Simulation summary

Q: What does LAK on r2SCAN geometries give for a Zn atom (bonded to 4 O; 3.45 Å from the defect) at an O vacancy (charge +2; the missing O was bonded to 4 Zn; nearest metals Zn at 1.9 Å, Zn at 1.9 Å, Zn at 2.1 Å, Zn at 2.3 Å and Zn at 3.4 Å) in In-Zn-O in the amorphous phase (In:Zn at. ratio 1:5) (remark: such values missed their lab check; a learned potential made the glass; includes a lasting rearrangement of the glass)?
A: The electric quadrupole interaction constant C_Q(⁶⁷Zn) is -23.9 MHz.